We ran HSE on Sr3CaAu4Sb4 (Fmm2) (remark: doubtful: the cell and its end members may not have kept one structure) and found that its energy of mixing from SrAuSb and CaAuSb in the P-6m2 structure is 4.327 meV/atom.